Computed values

With PET-OMat-S (machine-learned potential), we obtain for Hf2ZrNi (P4/mmm) a single-crystal elastic constant C44 of 52.81 GPa, a Poisson's ratio (Voigt–Reuss–Hill average) of 0.337, a polycrystalline longitudinal sound velocity of 3.942 km s⁻¹, an aggregate shear-wave velocity VS of 1.953 km s⁻¹ and a Debye temperature from elastic wave velocities of 243.8 K. With PET-OMat-S (machine-learned potential), we obtain for MgY4Zn2Al (R-3m) a single-crystal elastic constant C44 of 24.12 GPa, a Poisson's ratio (Voigt–Reuss–Hill average) of 0.262, a polycrystalline longitudinal sound velocity of 4.420 km s⁻¹, an aggregate shear-wave velocity VS of 2.510 km s⁻¹ and a Debye temperature from elastic wave velocities of 287.2 K. With EAM (force field), we obtain for Co2Ni3Cu (No. 164) a single-crystal elastic constant C44 of 65.01 GPa, a Poisson's ratio (Voigt–Reuss–Hill average) of 0.309, a polycrystalline longitudinal sound velocity of 5.529 km s⁻¹, an aggregate shear-wave velocity VS of 2.908 km s⁻¹ and a Debye temperature from elastic wave velocities of 433.6 K. Calculations on Bi6TeO12 (No. 148) with MACE-MPA-0 (machine-learned potential) yield a single-crystal elastic constant C44 of 27.12 GPa and a Poisson's ratio (Voigt–Reuss–Hill average) of 0.362. With DFT (PBEsol), we obtain for K2NaBi (No. 194) a single-crystal elastic constant C44 of 7.29 GPa, a Poisson's ratio (Voigt–Reuss–Hill average) of 0.232, a polycrystalline longitudinal sound velocity of 2.774 km s⁻¹, an aggregate shear-wave velocity VS of 1.639 km s⁻¹ and a Debye temperature from elastic wave velocities of 159.7 K. With MACE-MPA-0 (machine-learned potential), we obtain for Pd7In (No. 139) a single-crystal elastic constant C44 of 73.83 GPa, a Poisson's ratio (Voigt–Reuss–Hill average) of 0.352, a polycrystalline longitudinal sound velocity of 4.248 km s⁻¹, an aggregate shear-wave velocity VS of 2.028 km s⁻¹ and a Debye temperature from elastic wave velocities of 269.4 K. With MACE-MPA-0 (machine-learned potential), we obtain for Zr3In (No. 194) a single-crystal elastic constant C44 of 44.62 GPa, a Poisson's ratio (Voigt–Reuss–Hill average) of 0.336, a polycrystalline longitudinal sound velocity of 4.507 km s⁻¹, an aggregate shear-wave velocity VS of 2.239 km s⁻¹ and a Debye temperature from elastic wave velocities of 264.9 K. With EAM (force field), we obtain for Ti8Al (No. 139) a single-crystal elastic constant C44 of 65.70 GPa, a Poisson's ratio (Voigt–Reuss–Hill average) of 0.311, a polycrystalline longitudinal sound velocity of 6.220 km s⁻¹, an aggregate shear-wave velocity VS of 3.258 km s⁻¹ and a Debye temperature from elastic wave velocities of 418.3 K. Calculations on CaRu2GeAs (No. 107) with SevenNet-l3i5 (machine-learned potential) yield a single-crystal elastic constant C44 of 28.01 GPa, a Poisson's ratio (Voigt–Reuss–Hill average) of 0.343, a polycrystalline longitudinal sound velocity of 4.651 km s⁻¹, an aggregate shear-wave velocity VS of 2.273 km s⁻¹ and a Debye temperature from elastic wave velocities of 287.0 K. With MACE-MPA-0 (machine-learned potential), we obtain for Co8In (No. 139) a single-crystal elastic constant C44 of 111.4 GPa, a Poisson's ratio (Voigt–Reuss–Hill average) of 0.292, a polycrystalline longitudinal sound velocity of 5.565 km s⁻¹, an aggregate shear-wave velocity VS of 3.014 km s⁻¹ and a Debye temperature from elastic wave velocities of 437.3 K. With PET-OMat-S (machine-learned potential), we obtain for Hf3VAl2C2 (P3m1) a single-crystal elastic constant C44 of 103.1 GPa, a Poisson's ratio (Voigt–Reuss–Hill average) of 0.216, a polycrystalline longitudinal sound velocity of 5.567 km s⁻¹, an aggregate shear-wave velocity VS of 3.351 km s⁻¹ and a Debye temperature from elastic wave velocities of 442.1 K. With EAM (force field), we obtain for PtAg3 (No. 187) a single-crystal elastic constant C44 of 28.86 GPa and a Poisson's ratio (Voigt–Reuss–Hill average) of 0.356. Calculations on Co4ZnAl5 (No. 123) with MACE-MPA-0 (machine-learned potential) yield a single-crystal elastic constant C44 of 33.75 GPa, a Poisson's ratio (Voigt–Reuss–Hill average) of 0.334, a polycrystalline longitudinal sound velocity of 5.761 km s⁻¹, an aggregate shear-wave velocity VS of 2.878 km s⁻¹ and a Debye temperature from elastic wave velocities of 416.1 K. Calculations on Ca3Pt2In3 (No. 189) with PET-OMat-S (machine-learned potential) yield a single-crystal elastic constant C44 of 23.29 GPa, a Poisson's ratio (Voigt–Reuss–Hill average) of 0.338, a polycrystalline longitudinal sound velocity of 3.051 km s⁻¹, an aggregate shear-wave velocity VS of 1.511 km s⁻¹ and a Debye temperature from elastic wave velocities of 171.6 K. With DFT (PBEsol), we obtain for HfAgCuIn (F-43m) a single-crystal elastic constant C44 of 67.16 GPa, a Poisson's ratio (Voigt–Reuss–Hill average) of 0.368, a polycrystalline longitudinal sound velocity of 4.013 km s⁻¹, an aggregate shear-wave velocity VS of 1.831 km s⁻¹ and a Debye temperature from elastic wave velocities of 237.8 K. With SevenNet-l3i5 (machine-learned potential), we obtain for gamma-MoC (P-6m2) a single-crystal elastic constant C44 of 144.1 GPa, a Poisson's ratio (Voigt–Reuss–Hill average) of 0.316, a polycrystalline longitudinal sound velocity of 8.193 km s⁻¹, an aggregate shear-wave velocity VS of 4.253 km s⁻¹ and a Debye temperature from elastic wave velocities of 647.4 K. Experiment gives MoC (hexagonal) a Poisson's ratio of 0.204. Experiment gives MoC (phase not stated) a Debye temperature of 620 K.